Relaxed structures from a DFT study of Al(CH3)3 adsorbed on Ru(10-15) precovered with 7.4 CH3 per nm²

They can include metastable forms and reference structures, such as a clean host or a free molecule. Learned potentials proposed many of the starting structures, and made any amorphous part.

A slab (AlC13H39Ru80), relaxed in rev-vdW-DF2 with the first 40 atoms held:
133
Lattice="12.5651 0 0 -1.1695 10.7792 0 0 0 27.5" pbc="T T F"
Ru 6.883 0.747 6
Ru 6.591 3.442 6
Ru 6.299 6.136 6
Ru 6.006 8.831 6
Ru 0.308 0.034 6.134
Ru 0.016 2.728 6.134
Ru -0.276 5.423 6.134
Ru -0.569 8.118 6.134
Ru 4.544 1.856 6.803
Ru 4.252 4.551 6.803
Ru 3.96 7.246 6.803
Ru 3.667 9.941 6.803
Ru 10.535 1.143 6.937
Ru 10.242 3.838 6.937
Ru 9.95 6.533 6.937
Ru 9.657 9.227 6.937
Ru 2.498 0.271 7.607
Ru 2.205 2.966 7.607
Ru 1.913 5.661 7.607
Ru 1.621 8.355 7.607
Ru 8.196 2.252 7.741
Ru 7.903 4.947 7.741
Ru 7.611 7.642 7.741
Ru 7.318 10.337 7.741
Ru 0.159 1.381 8.41
Ru -0.134 4.075 8.41
Ru -0.426 6.77 8.41
Ru -0.718 9.465 8.41
Ru 6.149 0.667 8.544
Ru 5.857 3.362 8.544
Ru 5.564 6.057 8.544
Ru 5.272 8.752 8.544
Ru 10.385 2.49 9.214
Ru 10.092 5.185 9.214
Ru 9.8 7.88 9.214
Ru 9.508 10.574 9.214
Ru 3.81 1.777 9.348
Ru 3.518 4.471 9.348
Ru 3.225 7.166 9.348
Ru 2.933 9.861 9.348
Ru 8.334 0.905 10.008
Ru 8.042 3.599 10.025
Ru 7.753 6.29 9.996
Ru 7.478 8.992 10.02
Ru 1.781 0.201 10.11
Ru 1.474 2.896 10.108
Ru 1.192 5.571 10.125
Ru 0.895 8.276 10.1
Ru 5.984 2.024 10.778
Ru 5.699 4.693 10.788
Ru 5.397 7.392 10.777
Ru 5.111 10.107 10.779
Ru 11.984 1.299 10.95
Ru 11.692 4.005 10.934
Ru 11.377 6.69 10.963
Ru 11.083 9.374 10.959
Ru 3.957 0.453 11.62
Ru 3.631 3.131 11.614
Ru 3.357 5.821 11.628
Ru 3.058 8.51 11.596
Ru 9.649 2.404 11.685
Ru 9.351 5.132 11.68
Ru 9.011 7.797 11.771
Ru 8.716 10.514 11.789
Ru 1.585 1.554 12.318
Ru 1 6.942 12.304
Ru 0.754 9.629 12.262
Ru 1.224 4.235 12.393
Ru 6.97 6.211 12.439
Ru 6.645 8.828 12.448
Ru 7.587 0.772 12.452
Ru 7.27 3.49 12.527
Ru 11.146 10.753 13.149
Ru 11.803 2.629 13.17
Ru 11.559 5.357 13.205
Ru 11.445 8.123 13.195
Ru 5.28 1.835 13.328
Ru 4.974 4.638 13.287
Ru 4.661 7.234 13.326
Ru 4.378 10.021 13.288
C 7.996 7.613 13.84
H 8.782 10.611 13.809
Al 9.646 3.828 13.9
H 9.118 7.746 13.85
C 8.911 0.248 14.038
H 2.086 1.548 14.225
H 1.507 7.145 14.162
H 7.83 6.612 14.325
C 1.407 0.652 14.438
C 0.602 7.792 14.437
C 1.312 4.537 14.529
H 7.579 8.371 14.532
H 9.141 1.184 14.558
H 7.075 3.384 14.739
H 2.164 5.207 14.713
H 7.308 10.307 14.748
H 0.943 10.638 14.729
H 3.705 3.983 14.801
H 1.057 8.738 14.759
H 3.08 9.4 14.822
C 4.367 3.08 14.879
C 3.778 8.518 14.887
H 3.619 2.279 15.014
H 1.489 3.57 15.019
H 0.436 4.988 15.035
H 3.071 7.685 15.036
C 10.765 9.172 14.983
H 10.334 10.218 14.966
H 5.231 10.495 15.042
C 5.912 0.741 15.076
C 8.083 3.631 15.143
H 5.836 5.179 15.083
C 5.288 6.167 15.101
C 10.562 5.592 15.172
H 9.667 6.226 15.205
H 0.846 0.979 15.326
C 11.292 2.396 15.266
H 0.214 7.281 15.331
H 9.916 8.591 15.376
H 6.746 1.344 15.46
H 11.255 1.326 15.505
H 6.058 6.84 15.512
H 11.377 6.172 15.627
H 12.19 2.842 15.725
H 7.956 4.571 15.702
H 11.559 9.208 15.742
H 5.107 0.686 15.825
H 10.436 2.828 15.812
H 4.971 3.167 15.793
H 4.469 6.066 15.829
H 4.399 8.621 15.788
H 8.289 2.815 15.857
H 10.407 4.762 15.883

A slab (AlC13H39Ru80), relaxed in rev-vdW-DF2 with the first 40 atoms held:
133
Lattice="12.5651 0 0 -1.1695 10.7792 0 0 0 27.5" pbc="T T F"
Ru 6.883 0.747 6
Ru 6.591 3.442 6
Ru 6.299 6.136 6
Ru 6.006 8.831 6
Ru 0.308 0.034 6.134
Ru 0.016 2.728 6.134
Ru -0.276 5.423 6.134
Ru -0.569 8.118 6.134
Ru 4.544 1.856 6.803
Ru 4.252 4.551 6.803
Ru 3.96 7.246 6.803
Ru 3.667 9.941 6.803
Ru 10.535 1.143 6.937
Ru 10.242 3.838 6.937
Ru 9.95 6.533 6.937
Ru 9.657 9.227 6.937
Ru 2.498 0.271 7.607
Ru 2.205 2.966 7.607
Ru 1.913 5.661 7.607
Ru 1.621 8.355 7.607
Ru 8.196 2.252 7.741
Ru 7.903 4.947 7.741
Ru 7.611 7.642 7.741
Ru 7.318 10.337 7.741
Ru 0.159 1.381 8.41
Ru -0.134 4.075 8.41
Ru -0.426 6.77 8.41
Ru -0.718 9.465 8.41
Ru 6.149 0.667 8.544
Ru 5.857 3.362 8.544
Ru 5.564 6.057 8.544
Ru 5.272 8.752 8.544
Ru 10.385 2.49 9.214
Ru 10.092 5.185 9.214
Ru 9.8 7.88 9.214
Ru 9.508 10.574 9.214
Ru 3.81 1.777 9.348
Ru 3.518 4.471 9.348
Ru 3.225 7.166 9.348
Ru 2.933 9.861 9.348
Ru 8.329 0.902 10.005
Ru 8.045 3.596 10.024
Ru 7.753 6.289 9.999
Ru 7.474 8.985 10.014
Ru 1.785 0.199 10.101
Ru 1.473 2.903 10.115
Ru 1.193 5.587 10.128
Ru 0.895 8.271 10.112
Ru 5.995 2.018 10.783
Ru 5.699 4.688 10.79
Ru 5.398 7.392 10.782
Ru 5.115 10.106 10.787
Ru 11.969 1.315 10.968
Ru 11.673 3.981 10.96
Ru 11.384 6.696 10.952
Ru 11.087 9.383 10.951
Ru 3.97 0.453 11.606
Ru 3.635 3.125 11.608
Ru 3.361 5.823 11.625
Ru 3.054 8.511 11.601
Ru 9.635 2.368 11.687
Ru 9.351 5.12 11.675
Ru 8.746 10.507 11.717
Ru 9.008 7.795 11.771
Ru 1.599 1.522 12.299
Ru 0.985 6.933 12.335
Ru 0.733 9.649 12.283
Ru 1.241 4.246 12.355
Ru 6.973 6.212 12.438
Ru 7.587 0.741 12.483
Ru 7.271 3.484 12.534
Ru 6.649 8.846 12.454
Ru 11.102 10.735 13.119
Ru 11.503 5.395 13.178
Ru 11.433 8.11 13.205
Ru 5.247 1.855 13.338
Ru 11.942 2.684 13.258
Ru 4.974 4.651 13.285
Ru 4.666 7.24 13.312
Ru 4.363 10.025 13.297
C 8.027 7.573 13.842
H 9.145 7.718 13.846
Al 9.672 3.747 13.875
H 2.276 1.259 14.192
H 1.762 4.308 14.233
H 8.495 10.735 14.203
C 8.594 0.191 14.303
C 1.623 0.335 14.25
H 1.385 6.896 14.28
H 7.887 6.587 14.355
H 1.197 10.295 14.381
C 0.496 7.571 14.545
H 7.605 8.355 14.504
C 0.866 3.666 14.56
H 7.072 3.233 14.723
H 3.69 4.093 14.76
H 2.943 9.329 14.835
H 8.503 1.131 14.86
C 4.305 3.147 14.861
H 3.087 7.606 14.882
H 0.958 8.479 14.948
C 3.711 8.521 14.856
H 6.948 10.177 14.897
H 10.324 10.303 14.933
H 3.505 2.404 15.007
C 10.709 9.232 14.953
C 5.671 0.755 15.135
H 1.349 2.84 15.099
C 8.06 3.603 15.083
H 5.869 5.206 15.083
C 5.326 6.194 15.095
H 1.074 0.434 15.2
C 10.594 5.554 15.17
H 5.002 10.524 15.157
C 11.152 2.275 15.276
H 0.361 4.308 15.291
H 10.094 6.525 15.263
H 9.822 8.703 15.332
H 10.289 1.607 15.374
H 0.024 7.03 15.373
H 6.097 6.875 15.49
H 6.439 1.375 15.619
H 7.867 4.572 15.564
H 12.019 1.729 15.678
H 9.956 4.852 15.733
H 11.488 9.232 15.729
H 4.784 0.686 15.784
H 4.894 3.227 15.786
H 11.525 5.582 15.755
H 4.51 6.105 15.827
H 4.287 8.591 15.788
H 8.341 2.872 15.862
H 11.026 3.132 15.957

A slab (AlC13H39Ru80), relaxed in rev-vdW-DF2 with the first 40 atoms held:
133
Lattice="12.5651 0 0 -1.1695 10.7792 0 0 0 27.5" pbc="T T F"
Ru 6.883 0.747 6
Ru 6.591 3.442 6
Ru 6.299 6.136 6
Ru 6.006 8.831 6
Ru 0.308 0.034 6.134
Ru 0.016 2.728 6.134
Ru -0.276 5.423 6.134
Ru -0.569 8.118 6.134
Ru 4.544 1.856 6.803
Ru 4.252 4.551 6.803
Ru 3.96 7.246 6.803
Ru 3.667 9.941 6.803
Ru 10.535 1.143 6.937
Ru 10.242 3.838 6.937
Ru 9.95 6.533 6.937
Ru 9.657 9.227 6.937
Ru 2.498 0.271 7.607
Ru 2.205 2.966 7.607
Ru 1.913 5.661 7.607
Ru 1.621 8.355 7.607
Ru 8.196 2.252 7.741
Ru 7.903 4.947 7.741
Ru 7.611 7.642 7.741
Ru 7.318 10.337 7.741
Ru 0.159 1.381 8.41
Ru -0.134 4.075 8.41
Ru -0.426 6.77 8.41
Ru -0.718 9.465 8.41
Ru 6.149 0.667 8.544
Ru 5.857 3.362 8.544
Ru 5.564 6.057 8.544
Ru 5.272 8.752 8.544
Ru 10.385 2.49 9.214
Ru 10.092 5.185 9.214
Ru 9.8 7.88 9.214
Ru 9.508 10.574 9.214
Ru 3.81 1.777 9.348
Ru 3.518 4.471 9.348
Ru 3.225 7.166 9.348
Ru 2.933 9.861 9.348
Ru 8.357 0.9 10.005
Ru 8.034 3.598 10.014
Ru 7.756 6.293 9.999
Ru 7.49 8.997 10.026
Ru 1.781 0.203 10.109
Ru 1.467 2.896 10.107
Ru 1.189 5.573 10.133
Ru 0.881 8.273 10.107
Ru 5.992 2.025 10.78
Ru 5.692 4.687 10.77
Ru 5.389 7.402 10.778
Ru 5.105 10.094 10.783
Ru 11.689 4.005 10.916
Ru 11.971 1.308 10.953
Ru 11.373 6.694 10.97
Ru 11.078 9.375 10.96
Ru 3.975 0.422 11.616
Ru 3.635 3.122 11.64
Ru 3.357 5.817 11.63
Ru 3.036 8.508 11.584
Ru 9.646 2.429 11.699
Ru 9.337 5.109 11.707
Ru 9.008 7.797 11.786
Ru 8.696 10.506 11.848
Ru 1.584 1.532 12.319
Ru 0.979 6.938 12.323
Ru 0.721 9.685 12.296
Ru 7.586 0.823 12.433
Ru 1.221 4.235 12.393
Ru 6.97 6.211 12.434
Ru 7.264 3.516 12.477
Ru 6.646 8.836 12.454
Ru 11.059 10.726 13.107
Ru 11.819 2.629 13.173
Ru 11.517 5.332 13.199
Ru 11.426 8.11 13.209
Ru 5.304 1.89 13.309
Ru 5.006 4.637 13.292
Ru 4.665 7.247 13.326
Ru 4.398 10.049 13.313
C 9.281 0.176 13.897
C 7.979 7.564 13.855
H 9.088 7.733 13.905
Al 9.545 3.752 13.997
C 1.738 0.317 14.208
H 8.365 0.831 14.158
H 1.485 7.163 14.196
H 10.055 0.845 14.295
H 2.201 1.342 14.295
H 7.827 6.566 14.344
H 1.425 10.397 14.318
C 1.335 4.578 14.51
C 0.526 7.695 14.517
H 7.487 8.312 14.513
H 8.007 10.09 14.564
H 2.168 5.27 14.692
H 3.064 9.379 14.83
C 4.359 3.101 14.894
H 3.638 3.945 14.878
C 3.804 8.54 14.882
H 6.324 1.556 15.044
H 3.693 2.222 15.001
H 1.525 3.616 15.001
H 0.441 5.005 15.007
H 3.134 7.663 14.979
H 0.899 8.626 14.957
C 10.696 9.209 14.992
H 10.39 10.293 15.018
H 1.094 0.208 15.091
C 5.997 0.47 15.063
H 5.888 5.165 15.054
C 10.476 5.649 15.117
C 5.305 6.141 15.085
H 10.719 6.711 15.248
C 11.851 2.334 15.307
H 9.389 5.615 15.298
H 0.145 7.055 15.324
H 9.784 8.709 15.349
H 5.742 10.757 15.433
H 6.06 6.825 15.504
H 0.286 1.962 15.576
H 11.109 1.633 15.72
C 8.658 3.247 15.722
H 5.202 0.383 15.818
H 8.369 2.187 15.764
H 4.993 3.182 15.787
H 11.72 3.289 15.834
H 4.491 6.012 15.815
H 4.399 8.641 15.8
H 11.472 9.133 15.768
H 7.744 3.843 15.884
H 10.962 5.085 15.928
H 9.333 3.439 16.571

A slab (AlC13H39Ru80), relaxed in rev-vdW-DF2 with the first 40 atoms held:
133
Lattice="12.5651 0 0 -1.1695 10.7792 0 0 0 27.5" pbc="T T F"
Ru 6.883 0.747 6
Ru 6.591 3.442 6
Ru 6.299 6.136 6
Ru 6.006 8.831 6
Ru 0.308 0.034 6.134
Ru 0.016 2.728 6.134
Ru -0.276 5.423 6.134
Ru -0.569 8.118 6.134
Ru 4.544 1.856 6.803
Ru 4.252 4.551 6.803
Ru 3.96 7.246 6.803
Ru 3.667 9.941 6.803
Ru 10.535 1.143 6.937
Ru 10.242 3.838 6.937
Ru 9.95 6.533 6.937
Ru 9.657 9.227 6.937
Ru 2.498 0.271 7.607
Ru 2.205 2.966 7.607
Ru 1.913 5.661 7.607
Ru 1.621 8.355 7.607
Ru 8.196 2.252 7.741
Ru 7.903 4.947 7.741
Ru 7.611 7.642 7.741
Ru 7.318 10.337 7.741
Ru 0.159 1.381 8.41
Ru -0.134 4.075 8.41
Ru -0.426 6.77 8.41
Ru -0.718 9.465 8.41
Ru 6.149 0.667 8.544
Ru 5.857 3.362 8.544
Ru 5.564 6.057 8.544
Ru 5.272 8.752 8.544
Ru 10.385 2.49 9.214
Ru 10.092 5.185 9.214
Ru 9.8 7.88 9.214
Ru 9.508 10.574 9.214
Ru 3.81 1.777 9.348
Ru 3.518 4.471 9.348
Ru 3.225 7.166 9.348
Ru 2.933 9.861 9.348
Ru 8.348 0.9 10.008
Ru 8.052 3.604 10.012
Ru 7.765 6.293 10.008
Ru 7.454 8.99 10
Ru 1.772 0.194 10.12
Ru 1.463 2.879 10.115
Ru 1.19 5.585 10.124
Ru 0.895 8.274 10.119
Ru 5.984 2.021 10.79
Ru 5.703 4.706 10.784
Ru 5.423 7.412 10.794
Ru 5.117 10.086 10.801
Ru 11.985 1.299 10.931
Ru 11.379 6.683 10.916
Ru 11.096 9.383 10.929
Ru 11.678 4.014 10.954
Ru 3.945 0.433 11.647
Ru 3.612 3.114 11.586
Ru 3.351 5.814 11.64
Ru 3.058 8.51 11.626
Ru 9.347 5.12 11.7
Ru 9.035 7.802 11.685
Ru 8.778 10.476 11.701
Ru 9.596 2.408 11.75
Ru 1.566 1.52 12.332
Ru 1.315 4.235 12.31
Ru 0.988 6.869 12.329
Ru 7.566 0.843 12.449
Ru 0.659 9.621 12.363
Ru 7.285 3.482 12.473
Ru 6.966 6.188 12.478
Ru 6.71 8.932 12.502
Ru 12.185 0.007 13.134
Ru 11.975 2.7 13.109
Ru 11.325 8.003 13.093
Ru 11.611 5.321 13.23
Ru 5.23 1.894 13.325
Ru 5.007 4.674 13.25
Ru 4.686 7.283 13.262
Ru 4.37 10.072 13.321
C 8.671 2.323 13.864
H 9.775 2.466 14.011
H 1.085 9.385 14.322
H 8.428 1.384 14.417
H 8.19 3.171 14.43
C 0.439 8.446 14.403
H 7.326 6.176 14.479
C 7.389 9.096 14.536
C 6.22 5.936 14.637
H 1.144 7.617 14.627
H 10.105 7.593 14.636
H 3.719 4.205 14.742
C 10.544 6.543 14.72
H 8.172 8.342 14.702
H 7.831 10.082 14.736
C 4.29 3.226 14.838
H 9.627 5.936 14.796
H 3.484 2.47 14.874
H 3.346 7.542 14.856
C 3.81 8.572 14.878
C 11.841 4.006 14.976
C 11.592 0.059 15.141
C 5.825 0.832 15.107
H -0.287 2.949 15.051
H 5.822 6.843 15.149
H 2.926 9.21 15.054
H 5.221 10.632 15.105
H -0.153 8.638 15.315
H 6.577 8.92 15.256
H 10.85 0.832 15.392
H 6.24 5.136 15.397
H 10.015 9.855 15.423
H 6.586 1.516 15.52
H 10.894 3.986 15.536
H 0.029 4.578 15.538
H 12.515 0.254 15.715
H 4.92 3.232 15.743
H 2.017 5.455 15.73
H 11.113 6.514 15.662
H 4.997 0.732 15.826
H 4.471 8.631 15.756
H 1.505 1.936 16.045
C 2.385 5.395 16.769
H 3.153 6.177 16.892
C 1.955 2 17.049
H 2.521 1.068 17.218
Al 3.086 3.605 17.246
H 1.539 5.674 17.423
H 1.118 2.002 17.77
H 5.434 4.311 18.138
H 5.219 2.552 18.323
C 4.701 3.523 18.38
H 4.428 3.671 19.44

A slab (AlC13H39Ru80), relaxed in rev-vdW-DF2 with the first 40 atoms held:
133
Lattice="12.5651 0 0 -1.1695 10.7792 0 0 0 27.5" pbc="T T F"
Ru 6.883 0.747 6
Ru 6.591 3.442 6
Ru 6.299 6.136 6
Ru 6.006 8.831 6
Ru 0.308 0.034 6.134
Ru 0.016 2.728 6.134
Ru -0.276 5.423 6.134
Ru -0.569 8.118 6.134
Ru 4.544 1.856 6.803
Ru 4.252 4.551 6.803
Ru 3.96 7.246 6.803
Ru 3.667 9.941 6.803
Ru 10.535 1.143 6.937
Ru 10.242 3.838 6.937
Ru 9.95 6.533 6.937
Ru 9.657 9.227 6.937
Ru 2.498 0.271 7.607
Ru 2.205 2.966 7.607
Ru 1.913 5.661 7.607
Ru 1.621 8.355 7.607
Ru 8.196 2.252 7.741
Ru 7.903 4.947 7.741
Ru 7.611 7.642 7.741
Ru 7.318 10.337 7.741
Ru 0.159 1.381 8.41
Ru -0.134 4.075 8.41
Ru -0.426 6.77 8.41
Ru -0.718 9.465 8.41
Ru 6.149 0.667 8.544
Ru 5.857 3.362 8.544
Ru 5.564 6.057 8.544
Ru 5.272 8.752 8.544
Ru 10.385 2.49 9.214
Ru 10.092 5.185 9.214
Ru 9.8 7.88 9.214
Ru 9.508 10.574 9.214
Ru 3.81 1.777 9.348
Ru 3.518 4.471 9.348
Ru 3.225 7.166 9.348
Ru 2.933 9.861 9.348
Ru 8.327 0.907 9.99
Ru 8.042 3.598 10.004
Ru 7.774 6.293 10.028
Ru 7.471 8.997 10.007
Ru 1.755 0.204 10.11
Ru 1.48 2.877 10.126
Ru 1.189 5.57 10.114
Ru 0.905 8.285 10.102
Ru 5.977 2.002 10.769
Ru 5.695 4.703 10.782
Ru 5.397 7.407 10.778
Ru 5.109 10.118 10.778
Ru 11.995 1.296 10.917
Ru 11.688 4.012 10.93
Ru 11.105 9.361 10.933
Ru 11.378 6.677 10.955
Ru 3.916 0.426 11.604
Ru 3.652 3.101 11.639
Ru 3.347 5.812 11.603
Ru 3.09 8.508 11.608
Ru 9.629 2.379 11.684
Ru 8.742 10.528 11.697
Ru 9.31 5.072 11.799
Ru 9.003 7.808 11.789
Ru 1.28 4.199 12.35
Ru 1.046 6.948 12.274
Ru 0.689 9.633 12.324
Ru 1.548 1.52 12.358
Ru 7.276 3.557 12.436
Ru 6.684 8.908 12.438
Ru 7.559 0.817 12.5
Ru 6.919 6.268 12.456
Ru 11.812 2.643 13.122
Ru 11.408 8.02 13.116
Ru 10.954 10.695 13.128
Ru 11.734 5.393 13.199
Ru 5.257 2.022 13.305
Ru 4.981 4.616 13.294
Ru 4.638 7.394 13.323
Ru 4.378 9.996 13.288
H 9.453 4.984 13.738
C 7.975 7.805 13.892
C 8.509 4.354 13.963
H 9.09 7.878 13.956
H 1.74 4.308 14.256
H 1.588 7.705 14.315
C 0.738 8.422 14.262
H 1.235 9.442 14.284
H 7.601 8.717 14.416
H 8.944 3.49 14.477
C 0.826 4.952 14.523
H 7.67 6.935 14.513
C 8.193 0.764 14.561
H 9.015 0.051 14.714
H 3.688 1.262 14.743
H 7.959 4.974 14.688
C 4.538 0.547 14.796
H 8.56 1.766 14.81
H 3.602 4.907 14.819
H 2.834 10.346 14.771
Al 0.511 1.397 14.907
H 1.261 5.872 14.927
C 4.034 5.948 14.877
C 10.992 6.468 14.97
H 3.12 6.554 14.999
H 10.678 7.556 14.99
C 5.696 3.191 15.065
H 5.942 4.299 15.063
C 4.961 8.571 15.103
H 5.268 9.657 15.096
H 9.788 9.892 15.085
H 0.206 8.366 15.222
H 7.38 0.53 15.261
C 11.245 2.674 15.266
H 10.93 3.726 15.288
H 0.372 4.391 15.348
H 10.074 5.961 15.304
H 10.366 2.025 15.364
H 6.65 2.758 15.402
C 10.717 10.415 15.375
H 5.86 8.096 15.529
H 5.064 0.641 15.757
H 4.915 3.041 15.826
H 4.64 6.018 15.79
H 11.754 6.402 15.761
H 4.127 8.478 15.815
H 11.385 9.69 15.86
H 11.538 0.328 16.166
H 11.818 2.571 16.214
H 2.324 2.505 16.401
C 1.682 1.613 16.483
H 2.344 0.744 16.616
H 1.09 1.717 17.407

A slab (AlC13H39Ru80), relaxed in rev-vdW-DF2 with the first 40 atoms held:
133
Lattice="12.5651 0 0 -1.1695 10.7792 0 0 0 30" pbc="T T F"
Ru 6.883 0.747 6
Ru 6.591 3.442 6
Ru 6.299 6.136 6
Ru 6.006 8.831 6
Ru 0.308 0.034 6.134
Ru 0.016 2.728 6.134
Ru -0.276 5.423 6.134
Ru -0.569 8.118 6.134
Ru 4.544 1.856 6.803
Ru 4.252 4.551 6.803
Ru 3.96 7.246 6.803
Ru 3.667 9.941 6.803
Ru 10.535 1.143 6.937
Ru 10.242 3.838 6.937
Ru 9.95 6.533 6.937
Ru 9.657 9.227 6.937
Ru 2.498 0.271 7.607
Ru 2.205 2.966 7.607
Ru 1.913 5.661 7.607
Ru 1.621 8.355 7.607
Ru 8.196 2.252 7.741
Ru 7.903 4.947 7.741
Ru 7.611 7.642 7.741
Ru 7.318 10.337 7.741
Ru 0.159 1.381 8.411
Ru -0.134 4.075 8.411
Ru -0.426 6.77 8.411
Ru -0.718 9.465 8.411
Ru 6.149 0.667 8.544
Ru 5.857 3.362 8.544
Ru 5.564 6.057 8.544
Ru 5.272 8.752 8.544
Ru 10.385 2.49 9.214
Ru 10.092 5.185 9.214
Ru 9.8 7.88 9.214
Ru 9.508 10.574 9.214
Ru 3.81 1.777 9.348
Ru 3.518 4.471 9.348
Ru 3.225 7.166 9.348
Ru 2.933 9.861 9.348
Ru 8.34 0.916 10.002
Ru 8.058 3.604 10.003
Ru 7.747 6.288 10.002
Ru 7.477 8.991 10.02
Ru 1.76 0.199 10.114
Ru 1.478 2.889 10.125
Ru 1.185 5.572 10.114
Ru 0.903 8.268 10.116
Ru 5.988 2.019 10.778
Ru 5.709 4.719 10.792
Ru 5.41 7.39 10.798
Ru 5.098 10.106 10.788
Ru 11.967 1.276 10.944
Ru 11.697 3.997 10.912
Ru 11.384 6.712 10.921
Ru 11.085 9.386 10.957
Ru 3.908 0.429 11.591
Ru 3.641 3.113 11.641
Ru 3.339 5.815 11.631
Ru 3.074 8.516 11.634
Ru 9.627 2.418 11.707
Ru 9.345 5.11 11.704
Ru 9.045 7.779 11.703
Ru 8.712 10.496 11.781
Ru 1.294 4.225 12.31
Ru 0.75 9.63 12.274
Ru 1.541 1.552 12.367
Ru 0.96 6.887 12.354
Ru 7.555 0.789 12.459
Ru 7.256 3.498 12.477
Ru 7.005 6.241 12.502
Ru 6.678 8.935 12.451
Ru 11.81 2.697 13.082
Ru 11.569 5.25 13.095
Ru 11.357 8.046 13.154
Ru 11.125 10.685 13.204
Ru 5.313 1.974 13.255
Ru 4.969 4.586 13.266
Ru 4.656 7.36 13.323
Ru 4.345 9.972 13.333
C 7.701 10.463 13.858
H 8.792 10.707 13.933
H 1.938 1.594 14.322
H 1.378 6.968 14.288
H 8.366 0.515 14.428
H 7.543 9.528 14.443
H 7.633 3.521 14.465
C 7.764 6.426 14.513
C 0.467 7.624 14.509
C 1.183 0.765 14.558
C 6.525 3.276 14.621
H 8.589 5.71 14.639
H 8.167 7.429 14.72
H 4.155 1.52 14.829
H 3.532 4.827 14.808
H 10.352 8.281 14.829
C 4.705 0.521 14.889
C 11.371 4.136 14.933
C 4.021 5.844 14.862
H 0.899 8.569 14.879
C 10.644 9.395 14.912
H 3.144 6.504 14.988
H 2.69 10.608 15.049
H 0.624 10.738 14.991
H 11.476 3.006 15.058
H 6.116 4.19 15.117
H 5.495 7.885 15.081
C 4.938 8.875 15.098
H 10.341 4.392 15.236
H 6.98 6.205 15.254
H -0.024 7.09 15.338
H 9.701 9.803 15.307
H 0.563 1.214 15.352
H 6.547 2.488 15.393
H 5.712 9.538 15.518
H -0.426 4.589 15.582
H 11.407 9.45 15.701
H 5.334 0.551 15.79
H 4.641 5.894 15.77
H 4.115 8.773 15.823
H 9.074 2.152 16.012
H 10.118 1.026 16.909
C 9.548 1.966 16.992
H 8.889 5.406 17.297
H 0.456 2.404 17.535
Al 10.664 3.51 17.534
H 8.727 1.79 17.71
H 10.476 6.094 17.702
C 9.8 5.245 17.896
C -0.045 3.19 18.125
H 0.581 4.095 18.075
H 9.503 5.319 18.957
H -0.025 2.851 19.175

A slab (AlC13H39Ru80), relaxed in rev-vdW-DF2 with the first 40 atoms held:
133
Lattice="12.5651 0 0 -1.1695 10.7792 0 0 0 30" pbc="T T F"
Ru 6.883 0.747 6
Ru 6.591 3.442 6
Ru 6.299 6.136 6
Ru 6.006 8.831 6
Ru 0.308 0.034 6.134
Ru 0.016 2.728 6.134
Ru -0.276 5.423 6.134
Ru -0.569 8.118 6.134
Ru 4.544 1.856 6.803
Ru 4.252 4.551 6.803
Ru 3.96 7.246 6.803
Ru 3.667 9.941 6.803
Ru 10.535 1.143 6.937
Ru 10.242 3.838 6.937
Ru 9.95 6.533 6.937
Ru 9.657 9.227 6.937
Ru 2.498 0.271 7.607
Ru 2.205 2.966 7.607
Ru 1.913 5.661 7.607
Ru 1.621 8.355 7.607
Ru 8.196 2.252 7.741
Ru 7.903 4.947 7.741
Ru 7.611 7.642 7.741
Ru 7.318 10.337 7.741
Ru 0.159 1.381 8.411
Ru -0.134 4.075 8.411
Ru -0.426 6.77 8.411
Ru -0.718 9.465 8.411
Ru 6.149 0.667 8.544
Ru 5.857 3.362 8.544
Ru 5.564 6.057 8.544
Ru 5.272 8.752 8.544
Ru 10.385 2.49 9.214
Ru 10.092 5.185 9.214
Ru 9.8 7.88 9.214
Ru 9.508 10.574 9.214
Ru 3.81 1.777 9.348
Ru 3.518 4.471 9.348
Ru 3.225 7.166 9.348
Ru 2.933 9.861 9.348
Ru 8.35 0.903 10.006
Ru 8.053 3.604 10.012
Ru 7.763 6.289 10.012
Ru 7.462 8.99 9.996
Ru 1.772 0.199 10.118
Ru 1.459 2.887 10.103
Ru 1.184 5.579 10.115
Ru 0.899 8.267 10.118
Ru 5.98 2.021 10.792
Ru 5.693 4.705 10.787
Ru 5.43 7.417 10.781
Ru 5.135 10.086 10.779
Ru 11.996 1.29 10.947
Ru 11.682 4.019 10.946
Ru 11.378 6.685 10.919
Ru 11.093 9.392 10.943
Ru 3.951 0.445 11.628
Ru 3.612 3.098 11.595
Ru 3.345 5.808 11.643
Ru 3.065 8.505 11.623
Ru 9.345 5.121 11.703
Ru 9.045 7.798 11.689
Ru 8.787 10.477 11.721
Ru 9.593 2.404 11.761
Ru 1.309 4.233 12.306
Ru 0.689 9.573 12.332
Ru 1.568 1.482 12.385
Ru 0.977 6.886 12.355
Ru 7.558 0.842 12.452
Ru 7.283 3.485 12.474
Ru 6.962 6.189 12.476
Ru 6.684 8.935 12.502
Ru 11.919 2.715 13.095
Ru 11.324 7.995 13.097
Ru 11.589 5.305 13.232
Ru 4.68 7.309 13.217
Ru 4.369 10.037 13.231
Ru 10.991 10.767 13.161
Ru 5.006 4.669 13.261
Ru 5.243 1.913 13.351
C 8.641 2.35 13.874
H 9.737 2.482 14.064
C 0.715 8.222 14.262
H 1.361 9.139 14.339
H 8.345 1.423 14.425
H 8.146 3.209 14.416
H 1.442 7.368 14.398
C 1.754 1.009 14.488
H 7.192 6.315 14.504
H 2.798 0.693 14.609
C 6.097 6.01 14.624
H 10.054 7.59 14.612
C 7.164 9.111 14.586
C 10.493 6.539 14.702
H 9.573 5.934 14.75
H 8.019 8.444 14.773
H 7.465 10.131 14.848
H 1.133 0.199 14.92
C 4.449 3.237 14.922
H 3.917 4.254 14.866
C 11.192 0.036 15.04
H 10.2 0.498 15.003
C 11.86 4.036 14.992
H 5.605 6.941 15.047
C 5.586 0.6 15.077
H 1.556 1.918 15.079
H 3.586 2.579 15.098
H 12.187 2.943 15.053
H 4.662 10.252 15.138
H 0.077 8.224 15.165
H 6.335 8.824 15.245
H 9.91 9.786 15.417
H 0.116 4.553 15.514
H 6.125 5.301 15.469
H 6.463 1.043 15.577
H 10.942 4.087 15.597
H 11.818 0.609 15.742
H 4.707 0.691 15.735
H 11.037 6.498 15.658
H 5.094 3.262 15.813
H 5.322 7.492 17.332
H 3.83 8.437 17.471
H 5.422 9.21 17.709
C 4.833 8.3 17.907
Al 4.815 7.8 19.809
H 2.586 6.482 19.865
H 7.353 7.995 20.284
C 3.193 7.029 20.603
C 6.435 8.069 20.887
H 2.545 7.828 21.005
H 6.439 9.078 21.334
H 3.406 6.349 21.442
H 6.516 7.357 21.722
